Computed values

At the r2SCAN level, RhAsSe (P213) shows a r2SCAN high-frequency relative permittivity of 18.76. According to r2SCAN, HfMgSc2Te6 (C2/m, no. 12) has a r2SCAN high-frequency relative permittivity of 10.67. According to r2SCAN, NaNbO2 (P63/mmc, no. 194) has a r2SCAN high-frequency relative permittivity of 7.78. At the r2SCAN level, BF10Ge6LiN6 (P21, no. 4) shows a r2SCAN high-frequency relative permittivity of 2.76. According to r2SCAN, AgO3Te (R-3, no. 148) has a r2SCAN high-frequency relative permittivity of 7.59. According to r2SCAN, InSb3O6(PO4)2 (C2/m) has a r2SCAN high-frequency relative permittivity of 2.39. At the r2SCAN level, K2MoO4 (potassium molybdate(VI)) (Fd-3m, no. 227) shows a r2SCAN high-frequency relative permittivity of 2.70. According to r2SCAN, Ba4Al6O12(O2) (Fmm2) has a r2SCAN high-frequency relative permittivity of 2.65. According to r2SCAN, Al2BeN4Si (Pc, no. 7) has a r2SCAN high-frequency relative permittivity of 4.23. According to r2SCAN, Al3As4CdLi (P-43m, no. 215) has a r2SCAN high-frequency relative permittivity of 8.73. According to r2SCAN, BBe2N4P (I-4, no. 82) has a r2SCAN high-frequency relative permittivity of 4.41. At the r2SCAN level, CdSSe (P213, no. 198) shows a r2SCAN high-frequency relative permittivity of 7.64.